First-principles data

[r²SCAN+rVV10] AlZr3N2 [P63/mmc, No. 194]: crystallographic density Dx = 6.13 g/cc, signed distance to the hull of all other phases (positive above) = 75 meV per atom, atomization energy per atom = 6.68 eV per atom, N(EF) = 0.47 per eV per atom
[DFT (r2SCAN)] MnNiAl2 [I4/mmm]: crystallographic density Dx = 5.46 g/cc, signed distance to the hull of all other phases (positive above) = 82 meV per atom, atomization energy per atom = 4.18 eV per atom, N(EF) = 0.56 per eV per atom
[DFT (r2SCAN)] Cu3TaTe4 [P-43m, No. 215]: crystallographic density Dx = 6.92 g/cc, signed distance to the hull of all other phases (positive above) = -92 meV per atom, atomization energy per atom = 3.91 eV per atom
[DFT (r2SCAN)] MgPd6Si4 [P-6m2, No. 187]: crystallographic density Dx = 7.84 g/cc, signed distance to the hull of all other phases (positive above) = 15 meV per atom, atomization energy per atom = 4.70 eV per atom, N(EF) = 0.29 per eV per atom
[HSEsol] Sr24Hf3TcO32 [Pm-3m, No. 221]: crystallographic density Dx = 5.38 g/cc, signed distance to the hull of all other phases (positive above) = 26 meV per atom
[DFT (r2SCAN)] Zn2GaV3O11 [P-1, No. 2]: crystallographic density Dx = 4.31 g/cc, signed distance to the hull of all other phases (positive above) = 2 meV per atom, atomization energy per atom = 5.28 eV per atom
[r²SCAN+rVV10] Cu2GeTe2Se [Imm2, No. 44]: crystallographic density Dx = 6.00 g/cc, signed distance to the hull of all other phases (positive above) = 30 meV per atom, atomization energy per atom = 3.48 eV per atom, N(EF) = 0.20 per eV per atom
[DFT (r2SCAN)] Cu [Fm-3m], no spin: crystallographic density Dx = 9.25 g/cc, atomization energy per atom = 3.89 eV per atom, N(EF) = 0.284 per eV per atom [experiment: Cu (Fm-3m): cohesive energy 3.5 eV per atom (approximate value); Cu (fcc, Fm-3m): density 8.9 g/cm³ (298 K)]
[DFT (r2SCAN)] CdInF5 [C2/c, No. 15]: crystallographic density Dx = 4.87 g/cc, signed distance to the hull of all other phases (positive above) = 49 meV per atom, atomization energy per atom = 3.72 eV per atom
[DFT (r2SCAN)] AgZn2BO4 [I-42m, No. 121]: crystallographic density Dx = 6.27 g/cc, signed distance to the hull of all other phases (positive above) = 45 meV per atom, atomization energy per atom = 4.56 eV per atom
[DFT (r2SCAN)] Th2CN [R-3m]: crystallographic density Dx = 11.05 g/cc, signed distance to the hull of all other phases (positive above) = -3 meV per atom, atomization energy per atom = 7.17 eV per atom, N(EF) = 0.31 per eV per atom
[DFT (r2SCAN)] Ti2GaSb3 [P-4m2, No. 115]: crystallographic density Dx = 7.24 g/cc, atomization energy per atom = 3.72 eV per atom, N(EF) = 0.42 per eV per atom
[DFT (r2SCAN)] Cs3LaF6 [C2/m]: crystallographic density Dx = 4.22 g/cc, signed distance to the hull of all other phases (positive above) = 30 meV per atom, atomization energy per atom = 4.62 eV per atom
[DFT (r2SCAN)] K2ZnTe2 [Ibam, No. 72]: crystallographic density Dx = 3.71 g/cc, signed distance to the hull of all other phases (positive above) = -51 meV per atom, atomization energy per atom = 2.59 eV per atom
[DFT (r2SCAN)] La5Pb3C [P63/mcm]: crystallographic density Dx = 7.86 g/cc, signed distance to the hull of all other phases (positive above) = 37 meV per atom, atomization energy per atom = 4.67 eV per atom, N(EF) = 0.74 per eV per atom
[DFT (r2SCAN)] Y6IrO12 [R-3, No. 148]: crystallographic density Dx = 5.95 g/cc, signed distance to the hull of all other phases (positive above) = -24 meV per atom, atomization energy per atom = 6.73 eV per atom
[DFT (r2SCAN)] Ba3Ir2O7 [I4/mmm, No. 139]: crystallographic density Dx = 8.72 g/cc, signed distance to the hull of all other phases (positive above) = 55 meV per atom, atomization energy per atom = 5.32 eV per atom, N(EF) = 0.42 per eV per atom
[r²SCAN+rVV10] Sb8S3 [R-3m, No. 166]: crystallographic density Dx = 5.79 g/cc, signed distance to the hull of all other phases (positive above) = 58 meV per atom, atomization energy per atom = 2.94 eV per atom, N(EF) = 0.05 per eV per atom
[r²SCAN+rVV10] antifluorite K2Se [Fm-3m, No. 225]: crystallographic density Dx = 2.35 g/cc, signed distance to the hull of all other phases (positive above) = -175 meV per atom, atomization energy per atom = 2.81 eV per atom [experiment: density 2.29 g/cm³, cohesive energy 2.7 eV per atom (heats of formation)]
[r²SCAN+rVV10] COF2 [P-421m, No. 113]: crystallographic density Dx = 2.01 g/cc, signed distance to the hull of all other phases (positive above) = 156 meV per atom, atomization energy per atom = 4.72 eV per atom [experiment: COF2 (phase not stated): density 1.388 g/cm³ (83 K, solid at -190 C)]
[r²SCAN+rVV10] Zr4TiSiSb2 [I4/mcm, No. 140]: crystallographic density Dx = 7.09 g/cc, signed distance to the hull of all other phases (positive above) = -26 meV per atom, atomization energy per atom = 5.80 eV per atom, N(EF) = 0.68 per eV per atom
[r²SCAN+U+rVV10] Cs4Mn3Cl10 [I4/mmm]: crystallographic density Dx = 3.62 g/cc, signed distance to the hull of all other phases (positive above) = 2 meV per atom
[DFT (r2SCAN)] Mg2Pt3Sn2 [R3m, No. 160]: crystallographic density Dx = 11.19 g/cc, signed distance to the hull of all other phases (positive above) = 42 meV per atom, atomization energy per atom = 4.56 eV per atom, N(EF) = 0.38 per eV per atom
[DFT (r2SCAN)] Rb3Au3As2 [R-3m, No. 166]: crystallographic density Dx = 6.81 g/cc, signed distance to the hull of all other phases (positive above) = -71 meV per atom, atomization energy per atom = 2.86 eV per atom
[DFT (r2SCAN)] Fe5Ga3Ge2 [P21, No. 4]: crystallographic density Dx = 8.10 g/cc, signed distance to the hull of all other phases (positive above) = 121 meV per atom, atomization energy per atom = 3.94 eV per atom, N(EF) = 0.54 per eV per atom
[r²SCAN+rVV10] Sr5In2Bi6 [Pbam, No. 55]: crystallographic density Dx = 6.90 g/cc, signed distance to the hull of all other phases (positive above) = -19 meV per atom, atomization energy per atom = 3.19 eV per atom, N(EF) = 0.02 per eV per atom
[r²SCAN+rVV10] Pb15NiS48 [P1, No. 1]: crystallographic density Dx = 4.79 g/cc, signed distance to the hull of all other phases (positive above) = 95 meV per atom, atomization energy per atom = 3.35 eV per atom
[r²SCAN+rVV10] PtRu11O48 [C2, No. 5]: crystallographic density Dx = 4.00 g/cc, signed distance to the hull of all other phases (positive above) = 160 meV per atom, atomization energy per atom = 4.19 eV per atom
[DFT (r2SCAN)] ScVO3 [Ibca]: crystallographic density Dx = 4.31 g/cc, signed distance to the hull of all other phases (positive above) = 26 meV per atom, atomization energy per atom = 6.67 eV per atom
[DFT (r2SCAN)] AgV3O8 [P21/m, No. 11]: crystallographic density Dx = 4.32 g/cc, signed distance to the hull of all other phases (positive above) = -10 meV per atom, atomization energy per atom = 5.53 eV per atom
[DFT (r2SCAN)] ordered Hf0.2Zr0.8C [R-3m, No. 166]: crystallographic density Dx = 7.73 g/cc, signed distance to the hull of all other phases (positive above) = 2 meV per atom, atomization energy per atom = 7.74 eV per atom, N(EF) = 0.13 per eV per atom
[r²SCAN+rVV10] In15BSb16 [Cm, No. 8]: crystallographic density Dx = 5.72 g/cc, signed distance to the hull of all other phases (positive above) = 61 meV per atom, atomization energy per atom = 2.95 eV per atom